Crystal  Method  Remark  φBn [eV]  φBp [eV]
Hf(0001) on an ε-GaSe(0001) substrate  r²SCAN+rVV10 with HSE06 band edges  this method failed a lab check: a barrier's change between two metals on one substrate  1.39  0.395
TiN(100) on a ZnIn₂Se₄(100) substrate  r²SCAN+rVV10 with HSE06 band edges  this method failed a lab check: a barrier's change between two metals on one substrate  0.596  1.22
Ni₃S₂(101̄1) on a CaP(101̄0) substrate  r²SCAN+rVV10 with HSE06 band edges  this method failed a lab check: a barrier's change between two metals on one substrate  0.756  0.271
Fm-3m DyH2(110) on P-4m2 InGaSb2(112) [zincblende (110)]  r²SCAN+rVV10 with HSE06 band edges  this method failed a lab check: a barrier's change between two metals on one substrate; 4f levels left out  -0.258  0.371
AlB₂(101̄2) on a ZnRh₂O₄(100) substrate, lattice match 2  r²SCAN+rVV10 with HSE06 band edges  this method failed a lab check: a barrier's change between two metals on one substrate  1.26  1.68
Ni₂Si(001) on a TeO₃(101̄1) substrate  r²SCAN+rVV10 with HSE06 band edges  this method failed a lab check: a barrier's change between two metals on one substrate  -0.335  3.48
V₂AlC(0001) on a GeSe(100) substrate  r²SCAN+rVV10 with HSE06 band edges  this method failed a lab check: a barrier's change between two metals on one substrate  0.0595  1.27
CdS(101̄0)–Na interface  r²SCAN with HSE06 band edges  this method failed a lab check: a barrier's change between two contacts on one III–V crystal; this method failed a lab check: a barrier's change between two nitrides or other such compounds on Si or Ge  -0.441  2.60